DFT results

r²SCAN+D3(BJ) gives monoclinic Mg5HgO6 (magnesium mercury oxide) (space group C2/m, No. 12) (remark: doubtful: the cell and its end members may not have kept one structure) an energy of mixing ΔE_mix (reference states: HgO and MgO, both in space group P3221) of 119.8 meV per atom.